Computed values

The reaction O-H* + SiMe3(NMe2) → O-SiMe3* + HNMe2 (first ligand exchange) on dried amorphous SiO2, with strained, exposed Si and 1.4 free OH per nm² (1.45 nm² cell) was studied in HSE06-D3(BJ)//r2SCAN+rVV10 (remark: r2SCAN+rVV10 missed its lab check on barriers; a more strongly bound state lies off this path; one patch of a glass that a learned potential made), where its forward reaction barrier from the adsorbed state equals 0.64 eV and its overall energy barrier including desorption (largest rise from any state to a later one) equals 0.64 eV.
An In atom (bonded to 5 O at 2.03 to 2.48 Å) in InGaZnO4 quenched into the amorphous state at 270 K ps⁻¹ (defect-free, quenched sample 8) was studied in r²SCAN (remark: such values missed their lab check, which had only other elements; a learned potential made the glass), where its ¹¹⁵In C_Q equals -221 MHz and its η (EFG) equals 0.33.
Methoxo(methyl)bis(methylcyclopentadienyl)hafnium adsorbed on a full inhibitor layer of butylphosphonic acid (bound by BuPO3H2 + OH* → PC4H10O3* + H2O; 3.3 per nm²), less one molecule per cell, on amorphous HfO2 with 6.7×10¹⁴ OH/cm² (1.19 nm² cell, gas at 10 Pa) was studied in transition-state theory on ωB97M-V//r2SCAN+rVV10 (remark: not checked against measurements; one patch of a glass that a learned potential made; with estimated vibrations), where its log10 of the equilibrium fractional coverage by the intact molecule at 250 °C, ignoring reactions equals -2.7.
Within ωB97X-D3(BJ), the gas-phase reaction Si(CH3)3(N(CH3)2) + SiCl(OSiH3)3 → SiCl(CH3)3 + Si(OSiH3)3(N(CH3)2) (second reactant: a molecular model of a chloride; surface modeled: silica) is found to have a new Si–Cl bond length in the first product of 2.08 Å, a Mayer bond index for the Si-Cl bond formed in the first product of 1.09, a Hirshfeld atomic charge of silicon in product 1 of 0.39 e, a r_Si–N (new bond in product 2) of 1.69 Å, a BO_Mayer(Si–N) of the new bond in product 2 of 1.21 and a q(Si) (Hirshfeld, reaction site, second product) of 0.57 e.